1. ordered Mg0.8Hg0.2Te [R3m]: MACE-MPA-0 (machine-learned potential) (remark: without LO-TO splitting) highest zone-center phonon frequency 251 cm⁻¹
2. Ag3Pt2 [R-3m]: LDA density of states within about 0.2 eV of the Fermi level 0.387 states/eV per atom
3. WVNb [P-3m1]: AM05 (remark: doubtful: it includes the strain energy of another functional's geometry) energy of mixing from V2W and Nb2W in the P-3m1 structure 29.30 meV/atom
4. TlRb2CsCl4 [P2/m]: r²SCAN (remark: doubtful) hole mass (harmonic mean over directions) 2.393 m_e
5. tetragonal PtS, -1.6% isotropic strain within the (110) plane: GFN1-xTB (tight binding) (remark: doubtful: it relaxed to a cell whose proportions differ from the given one's by over 8%; without LO-TO splitting) highest zone-center phonon frequency 383 cm⁻¹
6. GeBi2Te4 [R-3m]: DD-PBE0+SOC (remark: doubtful: the gap is so narrow that the bands may be crossed or inverted) calculated smallest direct gap 0.085 eV [expt.: band gap 0.18 eV]
7. ordered AlP0.25Sb0.75 [P-4m2]: r²SCAN formation energy -0.33 eV per atom
8. SnZnSc2N4 [Pm]: PBEsol lowest optical phonon at the zone centre (negative if imaginary) 99.95 cm⁻¹
9. InRbSbH [P3m1]: HLE17 (remark: doubtful) hole mass (harmonic mean over directions) 0.175 m_e
10. ZrRb2Cl4Br2 [I4/m]: HSE06 volume 33.5 Å³ per atom
11. CsFrAt2 [P4/mmm], -1.6% isotropic strain within the (001) plane: r2SCAN+rVV10+SOC calculated band gap 2.58 eV
12. ZnCd2CaTe4 [R3m]: HISS mean electron effective mass 0.14 electron masses
13. VZrAs2 [P63mc]: r²SCAN (remark: not the ground state) volume 19.0 Å³ per atom
14. Zr3P4 [I-43d]: r²SCAN lowest optical phonon at the zone centre (negative if imaginary) 113.3 cm⁻¹
15. ordered Ge0.75Si0.25 [R3m], +1% isotropic strain within the (0001) plane: GW (G0W0 from HSE06) calculated band gap 1.05 eV
16. Mg2YAg3 [P4/mmm]: HSE12s (remark: without LO-TO splitting) highest zone-center phonon frequency 211 cm⁻¹